oxygen vacancy near the Al2SiO5/GaN(0001) interface (4.8 Å into the amorphous Al2SiO5 from interface 2, the N face, (000-1), of GaN against Al2SiO5, at a site bonded to 3 Al) was studied in TASK (remark: one site in one model; one charge is only metastable; includes a wider rearrangement of the stack; not converged with the cell's size; a lower structure may be missing; the same calculation in HSE06 missed its lab check), where its Et − Ev (+2/+1), GaN equals 5.09 eV and its Et − Ev (+2/0), GaN equals 3.88 eV.
Within PBEsol, the band of the C-H stretch of CH3 bonded to N (the 4th highest in wavenumber of 4 such; one mode per cell) at the reacting site after the step Ti(NMe2)4 → Ti(NMe2)3* + NMe2* on uncovered (0001) face of ruthenium (1.0 nm² cell) (remark: such values missed their lab check in r2SCAN+rVV10; the product may have lower forms) is found to have a harmonic frequency ω of 2639 cm-1.
Within r2SCAN, an O atom (bonded to 1 In and 3 Zn; 3.59 Å from the defect) at an O vacancy holding one H (charge +1; as H on metal; the missing O was bonded to 4 Zn; nearest metals Zn at 1.9 Å, Zn at 2.0 Å, Zn at 2.1 Å, Zn at 3.1 Å and Zn at 3.1 Å) in amorphous In-Zn mixed oxide with a molar In-to-Zn ratio of 1:5 (remark: not checked against measurements; a learned potential made the glass; without the cell's charged background, about 0.2 eV higher per unit of positive charge; with the core hole its sign may differ) is found to have an initial-state O 1s binding energy relative to the average for oxygen in the defect-free film of -0.27 eV and an O 1s binding energy shift in the initial-state approximation, relative to the same atom without the defect of -0.16 eV.
Within r2SCAN+rVV10, vacancy-compensated Ba-doped Pca2₁ Hf0.5Zr0.5O2, Ba on 6.25% of cation sites and vacancies on 3.12% of O sites (clamped to the polar phase's (111) plane at +2% biaxial strain, in its own lowest orientation, one quasi-random Hf15Zr15Ba2O62 cell) (remark: not checked against measurements; the best-oriented polar phase is strongly distorted) is found to have a min(apc, bpc, cpc) of 5.084 Å, an intermediate edge length of the pseudocubic cell of 5.158 Å and a longest edge of the pseudocubic cell of 5.291 Å.